DFT results

Compound, Space group, System, Method, Remark, Result
[PO4]³⁻ anion in water, -, singlet tetrahedral complex, ωB97M-V/SMD//B3LYP-D4 with no outer waters, -, Wiberg index of the phosphorus–oxo bond 0.92
interstitial O near the interface of amorphous Al2O3 on bixbyite In2O3(001), -, "1.9 Å into the amorphous Al2O3 from interface 2, bonded to 2 Al + 1 In at charge +2, bonded to 4 Al at charge -2", HSE, one site in one model; a metastable level; the glass itself may hold the carrier; the defect moves or rebonds away from this site; its depth differs with its charge; this method missed its lab check, "trap energy ET − EV for the -1/-2 transition, with respect to the a-Al2O3 valence band 1.94 eV; E_CBM(a-Al2O3) − ε(-1/-2) 3.50 eV"
gaseous c-C4F6, -, name: hexafluorocyclobutene, binary-encounter-Bethe (BEB) theory on Hartree-Fock orbitals with an ωB97M-V threshold, not checked against measurements, "rate coefficient for ionization by electron impact (Maxwell–Boltzmann distribution, k_BT_e = 2 eV) 4.2e-17 m³/s; rate coefficient for ionization by electron impact (Maxwell–Boltzmann distribution, k_BT_e = 3 eV) 4.9e-16 m³/s; rate coefficient for ionization by electron impact (Maxwell–Boltzmann distribution, k_BT_e = 5 eV) 4.8e-15 m³/s; rate coefficient for ionization by electron impact (Maxwell–Boltzmann distribution, k_BT_e = 10 eV) 3.9e-14 m³/s"
baddeleyite-type HfO2, -, "complex of a vacant Hf site and interstitial H (Vac_Hf–H_i), charge -1, at a 3-fold site of O, C1 symmetry, local vibrational mode: the 3rd highest of 3, shared by the defect's O and H", PBEsol at r2SCAN's lattice, "its lab check passed, but had no case like this; the structure may be metastable in r2SCAN; the structure changed as it relaxed", harm. freq. 850 cm-1
single Sn impurity atom in amorphous BN with sp² bonding, -, "in the 0 charge state, mean over the most stable site of each cell", r²SCAN, the glass is a bond-switching model; the guest binds to a flaw of the glass in some cells; an electronic state is unsure, Sn Bader charge 1.16 e; total spin magnetic moment 0 μ_B
"initially bare W(110), after adsorbing 7.1 O per nm²", -, 0.85 nm² cell, rev-vdW-DF2//r2SCAN+rVV10, r2SCAN+rVV10 missed its lab check on level shifts, work function 5.27 eV; work function shift with respect to the unmodified surface 0.28 eV
the Lu vacancy on Si-terminated CrB-type LuSi(110), -, "ideal cut, lowest-energy termination", GGA-PBEsol, the same calculation in r2SCAN missed its lab check on pure metals' adatoms; its lowest form is 2 × Si vacancy plus Lu vacancy plus 2 × Si adatom; a lower path may exist; a lower form of the defect may exist; uses lower magnetic states in which it wasn't relaxed, "barrier height for migration along the [001] direction 2.35 eV; Ea of diffusion ∥ [001], formation energy included, stoichiometric crystal at 300 °C 3.55 eV; migration barrier along [001] relative to the lowest metastable state on the path 1.29 eV; migration energy perpendicular to [001] 4.35 eV; diffusion activation energy Q = E_f + Em across [001], stoichiometric crystal at 300 °C 5.55 eV; E‡ for migration at right angles to [001], relative to the unreconstructed defect configuration 3.29 eV"
(111) surface of platinum carrying 3.7 Br per nm² on the terrace, -, "etch step *PtBr + *Br → PtBr2(g) (the Pt is an adatom, and takes Br from the terrace), simulation cell with a 1.07 nm² cross-section parallel to the surface", RPBE//r2SCAN+rVV10, not checked against measurements; its electronic state is in doubt; other bonds change too; the open-shell product is less sure, ΔE_rxn (to separated products) 1.27 eV; desorption energy of the gaseous reaction product 1.67 eV; desorption energy of the gaseous product relative to its most stable adsorbed state found 1.71 eV
zinc blende AlP, -, interstitial Ta (Ta_i), HSE, a lower state may be missing; this method missed its lab check on levels, "zero-phonon line energy E_ZPL for capture of a hole by the defect with charge +1 1.31 eV; relaxation energy E_rel (hole capture, initial charge +1) 0.19 eV; avg. phonon energy (h⁺ capture at q = +1) 47 meV; S (Huang–Rhys, lower bound) for h⁺ capture at q = +1 4.0; classical nonradiative hole-trapping barrier (defect charge +1 before capture) 1.68 eV; PL peak position for radiative hole capture by the +1 charge state 1.12 eV"
oxidative addition reaction W(CO)5 + HCl → WHCl(CO)5 in the gas phase, -, -, ωB97M-V//ωB97X-D3(BJ), this method missed its lab check on transition metals' reaction enthalpies, ΔrH(298 K) -122.9 kJ mol⁻¹; Gibbs free energy of the products relative to the reactants at 100 °C and 1 bar -73.0 kJ mol⁻¹; Gibbs free energy of the products relative to the reactants at 200 °C and 1 bar -59.5 kJ mol⁻¹; Gibbs free energy of the products relative to the reactants at 300 °C and 1 bar -46.0 kJ mol⁻¹; Gibbs free energy of the products relative to the reactants at 400 °C and 1 bar -32.6 kJ mol⁻¹
gas-phase reaction SiH3(NC4H8) → SiH3 + NC4H8, -, NC4H8: pyrrolidino, r2SCAN-D4//PBE0-D3(BJ), not checked against measurements, bond dissociation energy at 298 K (as an enthalpy) 331.6 kJ mol⁻¹
amorphous InGaZnO4 with a low mass density of 4.75 g cm⁻³, -, "O atom (bonded to 3 In and 1 Zn; 2.58 Å from the defect) at an O vacancy (charge +2; the missing O was bonded to 3 In; nearest metals In at 2.2 Å, In at 2.3 Å, In at 2.6 Å, Ga at 3.3 Å and Zn at 3.7 Å)", HSE06 on r2SCAN geometries, "such values missed their lab check; a learned potential made the glass; includes a lasting rearrangement of the glass; the sign means little, as η is near 1", NQCC C_Q for ¹⁷O 1.90 MHz
polar o-phase (Pca21) Hf0.5Zr0.5O2 containing uncompensated O vacancies at a site concentration of 3.12%, -, "fully relaxed, one Hf16Zr16O62 SQS, uniform switching through the tetragonal P4_2/nmc structure", r2SCAN+rVV10, not checked against measurements, "polarization switching barrier 64.3 meV per formula unit; end-point energy difference of the switching path (final minus initial) at fixed dopant arrangement 0.8 meV per formula unit; ferroelectric polarization Ps along c, half of the total reversal 2P_s 55.9 μC cm⁻²"
gas-phase abstraction Ni(tmeda)Cl2 + CH3 → Ni(tmeda)Cl + CH3Cl, -, tmeda: tetramethylethylenediamine, transition-state theory with Eckart tunneling on ωB97M-V//ωB97X-D3(BJ), not checked against measurements; spin-contaminated; a far lower saddle may exist, log10 of the per-collision reaction probability at 100 °C in the high-pressure limit -14.2; log10 of the per-collision reaction probability at 200 °C in the high-pressure limit -12.2; log10 of the per-collision reaction probability at 300 °C in the high-pressure limit -10.9; log10 of the per-collision reaction probability at 400 °C in the high-pressure limit -10.0
the reaction SiHOC(CH3)(CHC(CH3)(O))* → SiOC(CH3)(CHC(CH3)(O))* + H* on Mo(111), -, -, harmonic transition-state theory on RPBE//rev-vdW-DF2, "the barrier may be far too high, as the path may not begin at the reactant's lowest pose", "200 °C forward rate constant, log10(k/s⁻¹) 10.1; 300 °C forward rate constant, log10(k/s⁻¹) 10.7; 400 °C forward rate constant, log10(k/s⁻¹) 11.1; log₁₀(k_−1/s⁻¹), reverse step, per site with θ = 1 for each reacting adsorbate, T = 300 °C 7.8"
Mg on Ga's site near the interface of amorphous HfO2 on amorphous InGa3Zn2O8, -, 2.9 Å into the amorphous InGa3Zn2O8 from interface 1, HISS, one site in one model; the same calculation in HSE06 missed its lab check, "trap energy ET − EV for the +1/0 transition, with respect to the a-InGa3Zn2O8 valence band 2.10 eV; trap energy ET − EV for the 0/-1 transition, with respect to the a-InGa3Zn2O8 valence band 1.99 eV"
the aqueous equilibrium [Cu(H2O)6]²⁺ + C2H6O7P2²⁻ ⇌ [Cu(C2H6O7P2)(H2O)3] + 3 H2O, -, "ligand, in any protonation state: 1-hydroxyethane-1,1-diphosphonate", r2SCAN-D4/SMD//B3LYP-D4 with no outer waters, the same calculation in ωB97M-V/SMD missed its lab check; the method's mean absolute error on like measurements is 8.8 log units, base-10 logarithm of the binding constant K at 25 °C 18.2
Ta, Im-3m, "in shear on (110) along [001], other stresses relaxed", RPBE, past the first instability in r2SCAN, Cauchy shear stress τ under 38.5% shear deformation 13.8 GPa
CuAl, C2/m, "Si on Al's site, the 4i Al site whose nearest neighbor is Cu at 2.50 Å, cell with β = 125°", GGA-PBEsol, not checked against measurements, "formation energy above that of the most favorable Si site, at the Cu-rich extreme where the formation energy of a native defect falls to zero 0.14 eV; formation energy above that of the most favorable Si site, at the Al-rich extreme where the formation energy of a native defect falls to zero 0.29 eV; formation energy above that of the most favorable Si site, for chemical potentials at the middle of their allowed range 0.14 eV"
gas-phase dissociation TeEt2 → TeEt + C2H5, -, -, r2SCAN-D4//ωB97X-D3(BJ), not checked against measurements, dissociation energy at 0 K 1.93 eV
polar orthorhombic (Pca21) ZrO2 with Ba on 3.12% of the cation sites and compensating vacancies on 1.56% of the O sites, -, "epitaxially strained to the (111) plane of the polar phase at -1% biaxial strain, in its own lowest-energy orientation, single Zr31BaO63 SQS", GGA-PBEsol, not checked against measurements, pseudocubic short-axis length 5.034 angstrom; bpc (apc ≤ bpc ≤ cpc) 5.077 angstrom; longest pseudocubic axis 5.253 angstrom
clean (110) face of SnO2 in the rutile structure, -, surface O atom (bonded to 3 Sn; 2.6 Å below the surface's top heavy atom; one of 6 alike), PBEsol ΔSCF on r2SCAN+rVV10 geometries, "its lab check passed, but had no case like this", "O 1s core ionization energy (vacuum-level reference, calibrated using one measured peak) 536.36 eV; ΔBE(O 1s) vs. the substrate peak -0.47 eV"
N on O's site in amorphous In-Zn oxide (In:Zn = 2:1), -, "at an O site originally bonded to In at 2.04 Å, In at 2.05 Å, In at 2.11 Å", HISS, "a learned potential made the glass; not checked against measurements, and a related check on crystals missed; one site in one model; includes a lasting rearrangement of the glass", charge-state transition level (+1/-1) under the CBM 1.17 eV; charge-state transition level (+1/-1) referenced to the VBM 1.60 eV
Cl_O defect in a-In-Ga-O (In/Ga = 2/1), -, "mean over sites, EF = E_CBM, vs. ½Cl2 and ½O2", r²SCAN, a learned potential made the glass; not checked against measurements; some sites trap no further electrons, formation energy in charge state +1 1.73 eV
Cu2O(100) with 5.6 bridging OH per 100 Å² (model for the native oxide on copper), -, "reaction C4H10O3P* + H2 → BuPO3H2 + H* at a full inhibitor layer of butylphosphonic acid (bound by BuPO3H2 + OH* → PC4H10O3* + H2O; 5.6 per nm²), cell footprint 1.43 nm²", rev-vdW-DF2//r2SCAN+rVV10, r2SCAN+rVV10 missed its lab check on layers' densities and losses; a higher saddle may lie on the way; a lower path may exist, "transition-state energy referenced to the reactants at infinite separation 1.50 eV; largest on-path barrier, referenced to a local minimum along the path 0.62 eV"
amorphous In-Ga-Zn oxide (In:Ga:Zn = 2:2:1), -, "O atom (bonded to 2 In and 1 Ga; 2.97 Å from the defect) (the lower in coupling of 2 such) at interstitial H (charge -1; as H on metal; nearest metals In at 1.9 Å, In at 2.0 Å, In at 2.8 Å, In at 3.1 Å and In at 3.4 Å)", HSE06 on r2SCAN geometries, such values missed their lab check; a learned potential made the glass; usually not the lowest form at this charge, NQCC C_Q for ¹⁷O 4.19 MHz
gaseous WF4(OH), -, name: tetrafluoro(hydroxo)tungsten, ωB97M-V without VV10//ωB97X-D3(BJ), -, μ 1.31 D
the gas-phase ligand exchange In(CH3)3 + AlH3 → InH(CH3)2 + AlH2(CH3), -, -, ωB97X-D3(BJ), -, In–C interatomic distance for the bond that reacts in the first reactant 2.15 angstrom; In–C Mayer bond order in the first reactant (reacting bond) 1.03; In Hirshfeld charge (first reactant) 0.60 e; length of the aluminum–hydrogen bond that reacts in the second reactant 1.59 angstrom; BO_Mayer(Al–H) of the reacting bond in reactant 2 0.95; Hirshfeld charge on Al in the second reactant 0.49 e
amorphous GeS2, -, one Ar atom, PBE0-D3(BJ) on r2SCAN+rVV10 geometries, "not checked against measurements; a learned potential made the glass; in some cells the top is approximate, as no saddle converged, or what the saddle joins is unconfirmed, or the barrier is only a lower bound for its path", "activation energy for permeation, from the gas phase to the top of the easiest path through the glass (median of 5 cells) 0.48 eV; diffusion energy barrier ΔE_diff (top of the easiest pathway through the glass, with the lowest-energy site as zero), median value for 5 cells 0.71 eV"
gas-phase negative ion formation via e⁻ + SbH2Cl → SbH2⁻ + Cl, -, -, PBE0-D3(BJ)//ωB97X-D3(BJ), not checked against measurements, 0 K thermochemical threshold energy 1.91 eV
"Al(110) slab, initially bare, with H surface coverage of 6.7 atoms per square nanometre", -, "removal of one surface atom as AlH(g), simulation cell with a 0.90 nm² cross-section parallel to the surface", r2SCAN+rVV10, "not checked against measurements; a rebuilt layer, which a real surface needn't reach; an upper bound", "energy cost of removal at the easiest site found, with any ligands abstracted from the surface 3.66 eV"
gas-phase reaction In(OEt)3 + HF → InF(OEt)2 + EtOH, -, -, ωB97M-V//PBE0-D3(BJ), not checked against measurements, ΔH_rxn at 298 K -31.1 kJ mol⁻¹; Gibbs free energy of reaction at 298 K and 1 bar -40 kJ mol⁻¹; Gibbs free energy of reaction at 500 K and 1 bar -47 kJ mol⁻¹; Gibbs free energy of reaction at 700 K and 1 bar -54 kJ mol⁻¹